First-principles data

[PBE+D3(BJ)] Mo2SSe2Te in P3m1, trigonal, P(Se) center (site 1 of 2), 1-in-8 replacement: computed energy gap between occupied and unoccupied states = 0.000 eV
[PBEsol] ordered Si0.5Ge0.5 in P-3m1, trigonal, B(Si) center (next to 4 Si), biaxial ε_∥ = -1.2% on (0001), doping level 1/16: computed energy gap between occupied and unoccupied states = 0.000 eV
[TPSS] cubic indium monoarsenide in F-43m, cubic: computed energy gap between occupied and unoccupied states = 0.000 eV
[revTPSS] ordered Ge0.375Si0.625 in P3m1, trigonal, neutral V(Ge) center (site 3 of 3), simulation box of 32 atoms: computed energy gap between occupied and unoccupied states = 0.000 eV